At the r2SCAN level, Sr2MnCrN4 (Pmmn) shows a Mn quadrupolar coupling magnitude of 25.8 MHz, a maximum manganese nuclear quadrupole resonance (NQR) frequency of 7.73 MHz, a Vzz at the Cr nucleus of -3.72 ×10²¹ V/m², an asymmetry parameter η of the Cr EFG tensor of 0.13, a Cr quadrupolar coupling magnitude of 13.5 MHz and a maximum chromium nuclear quadrupole resonance (NQR) frequency of 6.77 MHz. At the r2SCAN+rVV10 shifted to the HSE06 gap level, C2H6NaO3PSe (P21/c) shows a refractive index at 589 nm at 21° to the c axis of 1.63, an index of refraction along b at a wavelength of 589 nm of 1.69 and a RI at 589 nm (vibration direction 17° from a) of 1.74.